- cubic Laves phase Ir₂U: r²SCAN G 100 GPa, Young's modulus (Y) 260 GPa